Simulation summary

[DD-PBE0] F on O's site in amorphous In-Ga-Zn oxide (In:Ga:Zn = 2:1:1), at an O site originally bonded to Ga at 1.84 Å, Zn at 1.86 Å, In at 2.14 Å, Fermi level at the conduction band minimum, against ½F2 and ½O2 (remark: a learned potential made the glass; not checked against measurements; one site in one model; includes a lasting rearrangement of the glass): formation energy (charge +1) = -0.99 eV, formation energy (charge -1) = 0.38 eV
[RPBE//rev-vdW-DF2] CH3CH2CHC adsorbed on Co/Si-terminated CoSi2(110) (remark: the same calculation in rev-vdW-DF2 missed its lab check): formation energy (against CH4(g) and H2(g)) = 4.29 eV
[HSE06 hybrid DFT] substitutional nitrogen impurity (N_O) in amorphous InGaZnO4 prepared by melt quenching at 270 K/ps, on the oxygen site formerly bound to gallium at 1.83 Å, zinc at 2.02 Å and indium at 2.14 and 2.21 Å, Fermi energy at the conduction band edge, with respect to ½N2 and ½O2 (remark: a learned potential made the glass; not checked against measurements, and a related check on crystals missed; one site in one model): formation energy (charge +1) = 6.28 eV, formation energy (charge -1) = 3.83 eV
[HSE06 hybrid DFT] fluorine interstitial (F_i) in a-In-Ga-Zn-O with In:Ga:Zn = 5:1:3, fluoride site in the -1 state, F–cation distances 2.17 Å (In), 2.20 Å (Zn), 2.23 Å (Zn), EF at the CB edge, vs. ½F2 (remark: a learned potential made the glass; not checked against measurements; one site in one model): formation energy (charge -1) = -2.72 eV
[rev-vdW-DF2] NiI adsorbed on Ni-terminated δ-Ni2Si(100) (axes b < a < c) (remark: this method missed its lab check): formation energy (against Ni(s), HI(g) and H2(g)) = -2.14 eV
[optB88-vdW//rev-vdW-DF2] CCCC adsorbed at the (011) face of IrSi with Si termination (axis convention b < a < c) (remark: the same calculation in rev-vdW-DF2 missed its lab check): formation energy (against CH4(g) and H2(g)) = 8.15 eV
[r2SCAN meta-GGA] fluorine interstitial (F_i) in a-In-Ga-Zn-O with In:Ga:Zn = 1:2:1, site of a twofold-coordinated fluoride anion at charge -1, F–Ga and F–In distances of 2.01 and 2.40 Å respectively, Fermi energy at the conduction band edge, with respect to ½F2 (remark: a learned potential made the glass; not checked against measurements; one site in one model): formation energy (charge -1) = -3.26 eV
[RPBE//rev-vdW-DF2] CH3N(CH3)CH2C* on Al/Ni-terminated NiAl(110) (remark: the same calculation in rev-vdW-DF2 missed its lab check): formation energy (against CH4(g), NH3(g) and H2(g)) = 5.53 eV
[optB88-vdW//rev-vdW-DF2] Al(N(CH3)2)(CH3) adsorbed on Al-terminated Al3Ti(110) (remark: the same calculation in rev-vdW-DF2 missed its lab check): formation energy (against Al(s), CH4(g), NH3(g) and H2(g)) = 0.34 eV
[optB88-vdW//rev-vdW-DF2] cyclo[C(CH(CH3)2)CH2CH2CH(CH3)CH2CH2] adsorbate on the (10-11) surface of ruthenium (remark: the same calculation in rev-vdW-DF2 missed its lab check): formation energy (against CH4(g) and H2(g)) = 5.75 eV
[r2SCAN+rVV10//rev-vdW-DF2] Ru(CH3)Cl3 adsorbed on the Al-terminated RuAl(100) surface (remark: the same calculation in rev-vdW-DF2 missed its lab check): formation energy (against Ru(s), CH4(g), HCl(g) and H2(g)) = -3.52 eV
[r2SCAN meta-GGA] nitrogen incorporated in place of oxygen in an amorphous oxide of In, Ga and Zn in the atomic ratio 3:2:1, at an O site originally bonded to Ga at 1.88 Å, Zn at 2.15 Å, In at 2.17 Å, Ga at 2.25 Å, Fermi level at the conduction band minimum, against ½N2 and ½O2 (remark: a learned potential made the glass; not checked against measurements, and a related check on crystals missed; one site in one model): formation energy (charge +1) = 5.65 eV, formation energy (charge -1) = 3.55 eV
[RPBE//rev-vdW-DF2] CH3CHC adsorbed on the Si-terminated TiSi(210) surface (b < c < a) (remark: the same calculation in rev-vdW-DF2 missed its lab check): formation energy (against CH4(g) and H2(g)) = 3.66 eV
[HISS] O_i in a-In-Ga-O (In:Ga = 2:1), peroxide configuration when the defect charge is 0, one O coordinated by Ga (2.07 Å) and two In (2.31, 2.55 Å), the other by two In (2.14, 2.19 Å), Fermi energy at the conduction band edge, relative to ½O2 (remark: a learned potential made the glass; not checked against measurements, and a related check on crystals missed; a single hole may be bound too weakly; one site in one model): formation energy (charge -1) = 0.27 eV
[optB88-vdW//rev-vdW-DF2] O adatom on Rh(111) already carrying 3.0 CH2CHCH2 species/nm², cell cross-section 1.01 nm^2 (remark: the same calculation in rev-vdW-DF2 missed its lab check on clean surfaces): formation energy (against H2O(g) and H2(g)) = 0.17 eV, change in adsorption energy from the clean surface (positive if weaker) = 0.01 eV
[optB86b-vdW on r2SCAN geometries] TaC (tantalum carbide) in No. 225, neutral vacancy on the tantalum sublattice (remark: not checked against measurements): formation energy (against bulk Ta) = 3.87 eV
[rev-vdW-DF2] NH2 adsorbed on the Mo(110) surface precovered with 1.7 × 10^14 C6H6/cm², cell cross-section 1.75 nm^2 (remark: this method missed its lab check on clean surfaces): formation energy (against NH3(g) and H2(g)) = -1.16 eV
[DD-PBE0] oxygen interstitial (O_i) in a-In-Ga-Zn-O with In:Ga:Zn = 1:1:2, at a site where it rests at charge 0 as a peroxide ion, with O bonded to Ga at 2.14 Å, Zn at 2.16 Å, In at 2.22 Å, and O bonded to Ga at 1.91 Å, Zn at 2.10 Å, Zn at 2.11 Å, Fermi level at the conduction band minimum, against ½O2 (remark: a learned potential made the glass; not checked against measurements, and a related check on crystals missed; a single hole may be bound too weakly; one site in one model): formation energy (charge -1) = 0.33 eV
[optB88-vdW//rev-vdW-DF2] Co(CH3CH(CH3)NCHCNCH(CH3)CH3) on the Co/Si-terminated CoSi(100) surface (remark: the same calculation in rev-vdW-DF2 missed its lab check): formation energy (against Co(s), CH4(g), NH3(g) and H2(g)) = 5.96 eV
[optB88-vdW//rev-vdW-DF2] Ir(CH2CHCCH2)Cp adsorbed on Ir(211) (remark: the same calculation in rev-vdW-DF2 missed its lab check): formation energy (against Ir(s), CH4(g) and H2(g)) = 6.59 eV
[r2SCAN+rVV10//rev-vdW-DF2] CHCC adsorbed on the Si-terminated NiSi2(111) surface (remark: the same calculation in rev-vdW-DF2 missed its lab check): formation energy (against CH4(g) and H2(g)) = 5.91 eV
[optB88-vdW//rev-vdW-DF2] atomic Si adsorbed on Si-terminated tetragonal MoSi2(112) precovered with 12.1 O per nm², cell cross-section 1.24 nm^2 (remark: the same calculation in rev-vdW-DF2 missed its lab check on clean surfaces; the surface itself rearranges; the layer rearranges into a higher form than its reference, and a lower one may exist; the layer has a lower arrangement that the search missed; may include a further rebuilding of the surface): formation energy (against SiH4(g) and H2(g)) = 1.42 eV, change in adsorption energy from the clean surface (positive if weaker) = 1.44 eV
[RPBE//rev-vdW-DF2] Ti(N(CH3)2)2(NH3)Cp adsorbed on N/Ti-terminated TiN(100) (remark: the same calculation in rev-vdW-DF2 missed its lab check): formation energy (against Ti(s), CH4(g), NH3(g) and H2(g)) = 10.50 eV
[r2SCAN+rVV10//rev-vdW-DF2] CH3CH2CH2 on a C54 TiSi2(131) surface terminated by both Si and Ti atoms (indexed with a < b < c) (remark: the same calculation in rev-vdW-DF2 missed its lab check): formation energy (against CH4(g) and H2(g)) = 1.23 eV
[HSE06 (relaxed in HSE06)] substitutional chlorine impurity (Cl_O) in an amorphous oxide of Ga and Zn in the atomic ratio 1:5, averaged across sites, EF at the CBM, relative to half the Cl2 and half the O2 energies (remark: a learned potential made the glass; not checked against measurements): formation energy (charge +1) = 2.04 eV
[RPBE] lone copper atom adsorbed on the (311) plane of its own fcc crystal (Cu), non-reconstructed surface (remark: not checked against measurements): formation energy (against the bulk) = 0.18 eV
[r2SCAN+rVV10//rev-vdW-DF2] PF* on Al/Co-terminated CoAl(110) (remark: the same calculation in rev-vdW-DF2 missed its lab check; the slab's lower magnetic state isn't used): formation energy (against HF(g), PH3(g) and H2(g)) = -2.27 eV
[RPBE//rev-vdW-DF2] SiC adsorbed on Si-terminated tetragonal WSi2(112) (remark: the same calculation in rev-vdW-DF2 missed its lab check; the surface itself rearranges): formation energy (against CH4(g), SiH4(g) and H2(g)) = 1.82 eV
[HSE06 hybrid DFT] near-interface Si vacancy in a pseudomorphic Si0.5Ge0.5/Si(001) heterostructure, 2.1 Å into the Si0.5Ge0.5 from interface 1, at a site bonded to 2 Ge + 2 Si, Fermi level at the VBM of Si0.5Ge0.5, against Si (remark: one site in one model; not checked against measurements): formation energy (charge -1) = 3.64 eV, formation energy (charge -2) = 4.06 eV
[HISS] N on O's site in amorphous Ga-Zn oxide (Ga:Zn = 1:2), at an O site originally bonded to Zn at 1.90 Å, Zn at 1.92 Å, Zn at 1.95 Å, Zn at 2.04 Å, Fermi level at the conduction band minimum, against ½N2 and ½O2 (remark: a learned potential made the glass; not checked against measurements, and a related check on crystals missed; a single hole may be bound too weakly; one site in one model): formation energy (charge 0) = 4.94 eV
[optB88-vdW//rev-vdW-DF2] Al(N(CH3)2)F surface species on Al3Ta(110) cut so that Al forms the outermost layer (remark: the same calculation in rev-vdW-DF2 missed its lab check): formation energy (against Al(s), CH4(g), NH3(g), HF(g) and H2(g)) = -1.49 eV
[rev-vdW-DF2] cyclo[CH2CHCHCHCHCHCHCH] ring adsorbed on Si-terminated PtSi(011) (b < a < c setting) (remark: this method missed its lab check): formation energy (against CH4(g) and H2(g)) = 7.57 eV